With vdW-DF3-opt2, we obtain for a (110) slab of monoclinic Cu3 Ge2 Sr1 (C2/m) (11.6 Å film) a density of states within about 0.2 eV of the Fermi level of 0.486 states/eV per atom.